{"compound": "BeSe", "space_group": "F-43m", "system": "under (111)[11-2] shear, all other stress components relaxed", "method": "RPBE", "remark": "the same calculation in r2SCAN missed its lab check; another distortion may set in much earlier", "ideal shear strength τ_max (first peak of true stress vs. strain) [GPa]": 8.83}
{"compound": "CoFe", "space_group": "Pm-3m", "system": "in shear on (112) along [-1-11], other stresses relaxed", "method": "RPBE", "remark": "the same calculation in PBEsol missed its lab check", "ideal shear strength τ_max (first peak of true stress vs. strain) [GPa]": 7.43}
{"compound": "PdSi", "space_group": "Pnma", "system": "MnP-type structure, axes b < a < c, in shear on (010) along [100], other stresses relaxed", "method": "RPBE", "remark": "the same calculation in r2SCAN missed its lab check", "ideal shear strength τ_max (first peak of true stress vs. strain) [GPa]": 7.78}
{"compound": "RuSi", "space_group": "Pm-3m", "system": "under (110)[1-11] shear, all other stress components relaxed", "method": "RPBE", "remark": "the same calculation in r2SCAN missed its lab check; in r2SCAN an instability sets in before the peak", "ideal shear strength τ_max (first peak of true stress vs. strain) [GPa]": 16.2}
{"compound": "Ni3Sn4", "space_group": "C2/m", "system": "Ni3Sn4-type structure, axes b < c < a, β = 105°, in shear on (001) along [010], other stresses relaxed", "method": "DFT (PBEsol)", "remark": "the same calculation in r2SCAN missed its lab check", "ideal shear strength τ_max (first peak of true stress vs. strain) [GPa]": 9.39}
{"compound": "TiO2", "space_group": "I41/amd", "system": "anatase-type lattice, resolved shear along [100] on the (010) plane, with the other five stress components relaxed", "method": "HSE06 on r²SCAN geometries", "remark": "the same calculation in r2SCAN missed its lab check; in r2SCAN an instability sets in before the peak", "τ_ideal (est. at r2SCAN γ_peak) [GPa]": 21.2}
{"compound": "SnS2", "space_group": "P-3m1", "system": "1T polytype, in shear on (0001) along [2-1-10], other stresses relaxed", "method": "optB88-vdW", "remark": "the same calculation in r2SCAN+rVV10 missed its lab check; the indices depend on the axes' setting, which may be turned 180° about c from the usual one", "ideal shear strength τ_max (first peak of true stress vs. strain) [GPa]": 0.49}
{"compound": "ScN", "space_group": "Fm-3m", "system": "under (001)[110] shear, all other stress components relaxed", "method": "RPBE", "remark": "the same calculation in r2SCAN missed its lab check; in r2SCAN an instability sets in before the peak", "ideal shear strength τ_max (first peak of true stress vs. strain) [GPa]": 26.1}